First-principles data

Th2NAsO in P2/m, No. 10; DFT-PBEsol; energy relative to the P3m1 order 0.375 meV/atom
ScY6GaN8 in P3m1, No. 156; DFT (LDA); hole mass (harmonic mean over directions) 0.315 m_e
Pd6NiAg in P4/mmm, No. 123, uniaxially strained by -0.5% along [001]; WC (remark: doubtful); net moment 0.17 μB/atom
ZrWGe in P4/nmm, No. 129; PBEsol+SOC (remark: doubtful: it includes the strain energy of another functional's geometry); energy of formation -0.49 eV/atom
C6N6S3 in P2_1/m, No. 11; HSE06+D3(BJ); calculated band gap 1.69 eV
SrLaN in P4/nmm; optB88-vdW; lowest optical phonon at the zone centre (negative if imaginary) 49.23 cm⁻¹
Ta2Cd in Fmmm, No. 69; SG4; density of states within about 0.2 eV of the Fermi level 0.708 states/eV per atom; mean Fermi velocity 4.430 10⁵ m/s; shear modulus (Hill average) 66.42 GPa; Young's modulus (Hill average) 174.8 GPa; Poisson's ratio (Hill average) 0.316; longitudinal speed of sound in a polycrystal 4.153 km/s
In3AuAl3Ge2 in P-62m, No. 189, (10-10) plane strained biaxially by +2.4%; DFT-PBEsol; density of states within about 0.2 eV of the Fermi level 0.397 states/eV per atom; mean in-plane stress, positive in tension 2.563 GPa
W2Si in P-31m, No. 162, (0001) plane strained biaxially by +2%; MS2; density of states within about 0.2 eV of the Fermi level 0.413 states/eV per atom; energy relative to the unstrained cell 4.340 meV/atom; mean in-plane stress, positive in tension 2.010 GPa
Pb3MgSe4 in I4/mmm; LAK; energy of formation -0.79 eV/atom
VFeNi2 in P4/mmm, -0.5% biaxial strain in the (001) plane; BEEF-vdW (remark: doubtful); density of states within about 0.2 eV of the Fermi level 0.827 states/eV per atom; mean Fermi velocity 1.954 10⁵ m/s; spin polarisation near the Fermi level -91.63 %; largest spin moment on one atom 1.866 μB; energy relative to the unstrained cell 0.460 meV/atom; mean in-plane stress, positive in tension -1.303 GPa
Hf2Sn in I4/mmm, No. 139, (001) plane strained biaxially by -1.5%; DFT (r2SCAN); volume 21.3 Å³/atom